At the r²SCAN+rVV10 with HSE06 band edges level, P4/nmm NdSF(001) on P4/nmm SnO(001) (remark: 4f levels left out) shows a valence-band edge of NdSF above that of SnO of -1.73 eV and a conduction-band edge of NdSF above that of SnO of 0.08 eV.

At the r²SCAN+rVV10 level, the Ni (001)–layered boron nitride-type BN (0001) interface (remark: this method failed its lab check) shows a separation work of 0.47 J/m², a work of adhesion (capped at twice the metal surface energy) of 0.47 J/m² and a contact angle θ of 147 degrees. Measurements on Ni on BN (cubic) find a work of adhesion of 0.465 J/m² (polycrystal, liquid metal, high pressure high temperature contact, from solidified droplets, wetting angle).

According to HSE06 hybrid DFT, Te_N substitutional defect at the TiN(111)/GaN(10-10) heterointerface (3.03×10¹⁴/cm²) (remark: includes band bending; a lone dopant may differ; an idealized interface; the same calculation in r2SCAN failed its lab check on Si and Ge) has an n-type SBH modulation by the interfacial dopant, relative to the undoped contact of -0.37 eV.

According to r²SCAN+rVV10 with HSE06 band edges, cubic TiW (100) [bcc (100)] deposited on tetragonal SnO2 (100) (remark: this method failed a lab check: a barrier's change between two metals on one substrate) has a φBn of -0.72 eV and a φBp of 3.57 eV.

At the r²SCAN+rVV10 level, P-4m2 AlInAs2(100) [zincblende (110)] on I-42d CdSnP2(110) shows an ideal work of adhesion of 1.77 J/m², a shortest interfacial contact distance of 2.34 angstrom and an interfacial dipole of 0.04 eV.

At the r²SCAN with HSE06 band edges level, NbS/GaN (0001) (remark: this method failed its lab check) shows a φBn of -0.36 eV and a φBp of 3.51 eV.

According to r2SCAN meta-GGA, the Br impurity in Al at T = 550 K has a Gibbs energy of GB segregation of -1.564 eV, a minimum segregation energy of -1.928 eV and a lattice volume expansion per solute atom of 12.836 Å^3.

At the r²SCAN+rVV10 with dielectric-dependent hybrid r²SCAN band edges level, P-4m2 CdZnTe2(001) [zincblende (100)] on F-43m ZnTe(100), fit 2 (remark: not checked against measurements) shows a valence-band edge of CdZnTe2 above that of ZnTe of -0.04 eV and a conduction-band edge of CdZnTe2 above that of ZnTe of -0.53 eV.

At the r²SCAN+rVV10 with HSE06 band edges level, an orthorhombic MoO3 (100)/tetragonal SnO (001) junction shows a valence-band edge of MoO3 above that of SnO of -2.58 eV and a conduction-band edge of MoO3 above that of SnO of 0.38 eV.

At the r²SCAN with HSE06 band edges level, Mg2Er/4H-SiC (000-1) (remark: this method failed its lab check; 4f levels left out) shows a φBn of 1.53 eV and a φBp of 1.61 eV.

At the r²SCAN+rVV10 with HSE06 band edges level, P63/mmc Hf(0001) on R-3m RbHoO2(10-14) (remark: this method failed a lab check: a barrier's change between two metals on one substrate; 4f levels left out) shows a φBn of 0.62 eV and a φBp of 4.45 eV.

According to r²SCAN+rVV10, the monoclinic ScAl3N4 (010) [wurtzite (11-20)]/cubic Si (111) interface has a shortest interfacial contact distance of 1.78 angstrom.

At the r2SCAN meta-GGA level, amorphous Ta0.9Sr0.1O2.35 on GaAs (remark: a learned potential made the glass; this method failed its lab check) shows a density of the insulating layer of 6.821 g/cm³ and a high-frequency dielectric constant of the insulator of 3.843.

At the r2SCAN meta-GGA level, CaSi/diamond (111) shows an interface energy per unit area of 3.19 J/m².

At the r²SCAN+rVV10 level, the orthorhombic AlGaN2 (100)/hexagonal WC (11-20) interface (remark: an idealized interface; this method failed its lab check) shows an inverse interfacial capacitance density including ionic relaxation of 0.2 m²/F and a relaxed-ion interfacial contribution to the equivalent oxide thickness of 0.1 angstrom.

According to r²SCAN+rVV10 with HSE06 band edges, a rhombohedral InSe (0001)/cubic YN (100) junction has a valence-band edge of InSe above that of YN of -1.00 eV and a conduction-band edge of InSe above that of YN of -0.94 eV.